Computed values

formula; symmetry; functional; result
orthorhombic CeAuAl; Pnma; r²SCAN; "per-atom electron population of the occupied Ce(5d) states 2.2; cerium 5d band centre (filled states only, Fermi level at zero) -2.38 eV; per-atom electron population of the occupied Ce(4f) states 1.2; cerium 4f band centre (filled states only, Fermi level at zero) -0.34 eV; per-atom electron population of the occupied Au(5d) states 9.5; gold 5d band centre (filled states only, Fermi level at zero) -5.22 eV"
cubic Ca12Bi4N3S; Im-3m; r2SCAN+rVV10; "per-atom electron population of the occupied S(3p) states 5.4; sulfur 3p band centre (filled states only, Fermi level at zero) -5.44 eV"
triclinic C28H37N3O9; P1; r2SCAN+rVV10; "per-atom electron population of the occupied N(2p) states 3.9; N 2p-band center vs. VBM (occupied states) -5.54 eV"
double perovskite La2MnTiO6; -; r2SCAN+U; "per-atom electron population of the occupied Ti(3d) states 1.9; Ti 3d-band center vs. VBM (occupied states) -4.33 eV; per-atom electron population of the occupied O(2p) states 4.9; O 2p-band center vs. VBM (occupied states) -3.45 eV"
HfZrAg4; P4/mmm; r²SCAN; "per-atom electron population of the occupied Hf(5d) states 3.2; hafnium 5d band centre (filled states only, Fermi level at zero) -2.58 eV; per-atom electron population of the occupied Zr(4d) states 3.2; zirconium 4d band centre (filled states only, Fermi level at zero) -2.25 eV; per-atom electron population of the occupied Ag(4d) states 9.7; silver 4d band centre (filled states only, Fermi level at zero) -5.71 eV"
hexagonal RuV4S8; P63/mmc; r²SCAN; "per-atom electron population of the occupied Ru(4d) states 6.9; ruthenium 4d band centre (filled states only, Fermi level at zero) -2.93 eV; per-atom electron population of the occupied V(3d) states 3.9; vanadium 3d band centre (filled states only, Fermi level at zero) -2.53 eV; per-atom electron population of the occupied S(3p) states 4.4; sulfur 3p band centre (filled states only, Fermi level at zero) -4.12 eV"
cubic HfPtCuZn; F-43m; r²SCAN; "per-atom electron population of the occupied Hf(5d) states 3.4; hafnium 5d band centre (filled states only, Fermi level at zero) -3.00 eV; per-atom electron population of the occupied Pt(5d) states 9.0; platinum 5d band centre (filled states only, Fermi level at zero) -4.00 eV; per-atom electron population of the occupied Cu(3d) states 9.7; copper 3d band centre (filled states only, Fermi level at zero) -3.36 eV"
hexagonal PuGa3; -; r²SCAN; "per-atom electron population of the occupied Ga(4p) states 1.8; gallium 4p band centre (filled states only, Fermi level at zero) -3.11 eV"
VPd15Sn4; P4/mmm; r²SCAN; "per-atom electron population of the occupied Sn(5p) states 2.4; tin 5p band centre (filled states only, Fermi level at zero) -4.40 eV"
Ba2PbNpO6; C2/m; r2SCAN+U; "per-atom electron population of the occupied Ba(5p) states 5.9; Ba 5p-band center vs. VBM (occupied states) -11.63 eV; per-atom electron population of the occupied Pb(6s) states 1.8; Pb 6s-band center vs. VBM (occupied states) -5.85 eV; per-atom electron population of the occupied Pb(6p) states 1.0; Pb 6p-band center vs. VBM (occupied states) -3.46 eV"
orthorhombic Nb12Sn3Ge; Pmmm; r²SCAN; "per-atom electron population of the occupied Nb(4d) states 4.3; niobium 4d band centre (filled states only, Fermi level at zero) -1.81 eV; per-atom electron population of the occupied Sn(5s) states 1.2; tin 5s band centre (filled states only, Fermi level at zero) -8.34 eV; per-atom electron population of the occupied Sn(5p) states 2.8; tin 5p band centre (filled states only, Fermi level at zero) -3.18 eV"
monoclinic C7H6Cu2I2N2; P21/c; r2SCAN+rVV10; "per-atom electron population of the occupied Cu(3d) states 9.8; Cu 3d-band center vs. VBM (occupied states) -1.50 eV; per-atom electron population of the occupied C(2p) states 2.6; C 2p-band center vs. VBM (occupied states) -5.65 eV; per-atom electron population of the occupied N(2p) states 3.5; N 2p-band center vs. VBM (occupied states) -6.41 eV"
CsV3O(PO4)(P2O7)2; Cm; r2SCAN+U; "per-atom electron population of the occupied O(2p) states 5.0; O 2p-band center vs. VBM (occupied states) -4.18 eV"
FeCoGe4; Cmmm; r²SCAN; "per-atom electron population of the occupied Ge(4p) states 2.5; germanium 4p band centre (filled states only, Fermi level at zero) -3.38 eV"
Ti2Pd8Ge; Immm; r²SCAN; "per-atom electron population of the occupied Ge(4p) states 2.8; germanium 4p band centre (filled states only, Fermi level at zero) -4.17 eV"
CrCo2Ni6; Fmmm; r²SCAN; "per-atom electron population of the occupied Cr(3d) states 5.1; chromium 3d band centre (filled states only, Fermi level at zero) -2.80 eV; per-atom electron population of the occupied Co(3d) states 7.7; cobalt 3d band centre (filled states only, Fermi level at zero) -3.01 eV; per-atom electron population of the occupied Ni(3d) states 8.8; nickel 3d band centre (filled states only, Fermi level at zero) -2.33 eV"
YFePd6; P4/mmm; r²SCAN; "per-atom electron population of the occupied Y(4d) states 2.0; yttrium 4d band centre (filled states only, Fermi level at zero) -2.79 eV; per-atom electron population of the occupied Fe(3d) states 6.3; iron 3d band centre (filled states only, Fermi level at zero) -4.09 eV; per-atom electron population of the occupied Pd(4d) states 9.3; palladium 4d band centre (filled states only, Fermi level at zero) -2.70 eV"
monoclinic Ti8NiSn2; Cm; r²SCAN; "per-atom electron population of the occupied Ti(3d) states 2.9; titanium 3d band centre (filled states only, Fermi level at zero) -1.32 eV; per-atom electron population of the occupied Ni(3d) states 8.8; nickel 3d band centre (filled states only, Fermi level at zero) -2.28 eV; per-atom electron population of the occupied Sn(5s) states 1.4; tin 5s band centre (filled states only, Fermi level at zero) -8.24 eV"
rhombohedral Sr4Ca3MnO8; R-3m; r2SCAN+U; "per-atom electron population of the occupied Mn(3d) states 5.2; Mn 3d-band center vs. VBM (occupied states) -2.72 eV; per-atom electron population of the occupied O(2p) states 5.4; O 2p-band center vs. VBM (occupied states) -1.80 eV"
orthorhombic Rb2KH3; Immm; r2SCAN+rVV10; "per-atom electron population of the occupied Rb(4p) states 6.0; Rb 4p-band center vs. VBM (occupied states) -10.40 eV; per-atom electron population of the occupied K(3p) states 6.0; K 3p-band center vs. VBM (occupied states) -13.10 eV; per-atom electron population of the occupied H(1s) states 1.6; H 1s-band center vs. VBM (occupied states) -0.45 eV"
TiSb(PO4)3; R3c; r²SCAN; "per-atom electron population of the occupied P(3p) states 1.0; P 3p-band center vs. VBM (occupied states) -5.35 eV; per-atom electron population of the occupied O(2p) states 5.0; O 2p-band center vs. VBM (occupied states) -3.03 eV"
monoclinic Au12In5Si2; C2/m; r²SCAN; "per-atom electron population of the occupied Au(5d) states 9.6; gold 5d band centre (filled states only, Fermi level at zero) -4.93 eV; per-atom electron population of the occupied In(5s) states 1.4; indium 5s band centre (filled states only, Fermi level at zero) -5.55 eV; per-atom electron population of the occupied In(5p) states 2.1; indium 5p band centre (filled states only, Fermi level at zero) -3.95 eV"
orthorhombic K2PdVSe4; Fddd; r2SCAN+rVV10; "per-atom electron population of the occupied Se(4p) states 4.6; selenium 4p band centre (filled states only, Fermi level at zero) -2.81 eV"
Pr3Ir4Ge13; Pm-3n; r²SCAN; "per-atom electron population of the occupied Pr(5d) states 2.3; praseodymium 5d band centre (filled states only, Fermi level at zero) -3.53 eV; per-atom electron population of the occupied Ir(5d) states 8.0; iridium 5d band centre (filled states only, Fermi level at zero) -3.58 eV; per-atom electron population of the occupied Ge(4s) states 1.5; germanium 4s band centre (filled states only, Fermi level at zero) -8.62 eV"
tetragonal InSnO2F; P4mm; r2SCAN+rVV10; "per-atom electron population of the occupied In(5s) states 0.5; In 5s-band center vs. VBM (occupied states) -5.94 eV; per-atom electron population of the occupied In(5p) states 0.7; In 5p-band center vs. VBM (occupied states) -4.33 eV; per-atom electron population of the occupied Sn(5s) states 1.6; Sn 5s-band center vs. VBM (occupied states) -3.93 eV"
triclinic CaMoON2; P1; r²SCAN; "per-atom electron population of the occupied Mo(4d) states 3.7; Mo 4d-band center vs. VBM (occupied states) -4.20 eV; per-atom electron population of the occupied O(2p) states 5.1; O 2p-band center vs. VBM (occupied states) -3.12 eV; per-atom electron population of the occupied N(2p) states 4.1; N 2p-band center vs. VBM (occupied states) -2.71 eV"
monoclinic Sc4Mo2Zn3C3; C2/c; r²SCAN; "per-atom electron population of the occupied Sc(3d) states 1.9; scandium 3d band centre (filled states only, Fermi level at zero) -2.04 eV; per-atom electron population of the occupied Mo(4d) states 5.2; molybdenum 4d band centre (filled states only, Fermi level at zero) -2.81 eV; per-atom electron population of the occupied Zn(3d) states 9.9; zinc 3d band centre (filled states only, Fermi level at zero) -7.03 eV"
triclinic C26H30I6N4S2; P-1; r2SCAN+rVV10; "per-atom electron population of the occupied C(2p) states 2.8; C 2p-band center vs. VBM (occupied states) -5.29 eV; per-atom electron population of the occupied H(1s) states 0.7; H 1s-band center vs. VBM (occupied states) -5.57 eV; per-atom electron population of the occupied N(2p) states 3.2; N 2p-band center vs. VBM (occupied states) -4.97 eV"
tetragonal PdCrTiO6; P42nm; r²SCAN; "per-atom electron population of the occupied Pd(4d) states 7.8; Pd 4d-band center vs. VBM (occupied states) -4.38 eV; per-atom electron population of the occupied Cr(3d) states 3.9; Cr 3d-band center vs. VBM (occupied states) -3.26 eV; per-atom electron population of the occupied Ti(3d) states 1.9; Ti 3d-band center vs. VBM (occupied states) -4.18 eV"
monoclinic Pd8SbTe2; C2/m; r²SCAN; "per-atom electron population of the occupied Pd(4d) states 9.4; palladium 4d band centre (filled states only, Fermi level at zero) -2.91 eV; per-atom electron population of the occupied Sb(5s) states 1.5; antimony 5s band centre (filled states only, Fermi level at zero) -10.57 eV; per-atom electron population of the occupied Sb(5p) states 3.2; antimony 5p band centre (filled states only, Fermi level at zero) -4.53 eV"
Rb2KRhF6; Fm-3m; r²SCAN; "per-atom electron population of the occupied F(2p) states 5.7; F 2p-band center vs. VBM (occupied states) -4.06 eV"
tetragonal YPd2Au; P4/mmm; r²SCAN; "per-atom electron population of the occupied Y(4d) states 2.0; yttrium 4d band centre (filled states only, Fermi level at zero) -3.89 eV; per-atom electron population of the occupied Pd(4d) states 9.3; palladium 4d band centre (filled states only, Fermi level at zero) -3.57 eV; per-atom electron population of the occupied Au(5d) states 9.6; gold 5d band centre (filled states only, Fermi level at zero) -5.49 eV"